With harmonic transition-state theory on RPBE//rev-vdW-DF2, we obtain for the Langmuir–Hinshelwood step cyclo[CH(O)CHCHCH₂CHCH](a) + O(a) → cyclo[CH(O)CHCHCHCHCH](a) + OH(a) over Rh(100) (remark: a lower minimum than the products' lies just after the saddle) a log10 of the reverse rate constant in s⁻¹ at 300 °C, per site at unit coverages of 1.0.
With harmonic transition-state theory on r2SCAN+rVV10//rev-vdW-DF2, we obtain for the reaction H₂* → 2 H* on Ru(101̄5) precovered with 1.8 dmpd per nm² (1.69 nm² cell, dmpd: 2,4-dimethylpentadienyl) (remark: the same calculation in rev-vdW-DF2 missed its lab check on clean surfaces' barriers) a log10 of the reverse rate constant in s⁻¹ at 300 °C, per site at unit coverages of 6.1.